DFT results

DFT (LDA) run on RhZnSb (rhodium zinc antimonide) in F4̄3m, (1 1 0) slab, 17.1-Å-thick slab finished: DOS within ~0.2 eV of EF = 0.606 states/eV per atom